| Crystal | Space group | Case | Functional | Remark | Result |
|---|---|---|---|---|---|
| RhAsP | #4 | - | HSE12 | - | theoretical E_gap 1.03 eV |
| BiNa2Cs | #225 | (110) surface, slab thickness = 5.7 Å | SevenNet-l3i5 (machine-learned potential) | doubtful: the cells may differ in a second way, such as a distortion that only some of them made, so their differences needn't come from the stated change | surface formation energy -0.06 J m-2 |
| Ni4ZnAl | C2/m | (100) surface, 11.5 Å film | LDA | - | density of electronic states g(E) within roughly 0.2 eV on either side of the Fermi level 0.927 states/eV per atom |
| Hf4TiCrC4 | C2/m | neutral C vacancy (next to 1 Cr, 3 Hf and 2 Ti), 30-atom cell, from the pure elements | PBEsol | - | E_f 1.93 eV |
| InPd2RhSc4 | #166 | - | PBEsol | - | density of electronic states g(E) within roughly 0.4 eV on either side of the Fermi level 0.667 states/eV per atom |
| Co3PtPd | R3m | (11-20) surface, 5.3 Å film | r2SCAN | - | density of electronic states g(E) within roughly 0.2 eV on either side of the Fermi level 0.786 states/eV per atom; spin polarization P close to the Fermi level -56.64 %; maximum spin magnetic moment on a single atom 2.191 Bohr magnetons |
| CaSc2Pt3 | P4/mmm | Co substituting for Pt (14-fold site), 1 in 12 | BEEF-vdW | - | density of electronic states g(E) within roughly 0.4 eV on either side of the Fermi level 0.553 states/eV per atom |
| Sn2Ir2Ca | #129 | (110) surface, slab thickness = 6.5 Å | SCAN+rVV10 | - | density of electronic states g(E) within roughly 0.2 eV on either side of the Fermi level 0.521 states/eV per atom |